{"compound": "gaseous MoO2Cl2(NMe3)⁻", "system": "doublet, anion of: dichlorodioxo(trimethylamine)molybdenum", "method": "ωB97X-D3(BJ)", "widest angle at molybdenum between Mo–Cl and Mo–N bonds [°]": 177, "smallest ∠(Cl–Mo–O) [°]": 98, "widest angle at molybdenum between Mo–Cl and Mo–O bonds [°]": 118, "θ(N–Mo–O) [°]": 83, "angle O-Mo-O [°]": 121}
{"compound": "gaseous MoCl4(NEt2)", "system": "name: tetrachloro(diethylamido)molybdenum", "method": "ωB97X-D3(BJ)", "widest angle at molybdenum between Mo–Cl and Mo–N bonds [°]": 117}
{"compound": "gaseous MoCl4(NMe2)⁻", "system": "triplet, anion of: tetrachloro(dimethylamido)molybdenum", "method": "ωB97X-D3(BJ)", "widest angle at molybdenum between Mo–Cl and Mo–N bonds [°]": 107}
{"compound": "gaseous MoCl5(NHMe)⁺", "system": "doublet, cation of: pentachloro(methylamido)molybdenum", "method": "ωB97X-D3(BJ)", "remark": "the ion is at best metastable", "widest angle at molybdenum between Mo–Cl and Mo–N bonds [°]": 179}
{"compound": "gaseous MoCl4(NH2)⁺", "system": "singlet, cation of: amidotetrachloromolybdenum", "method": "ωB97X-D3(BJ)", "widest angle at molybdenum between Mo–Cl and Mo–N bonds [°]": 121}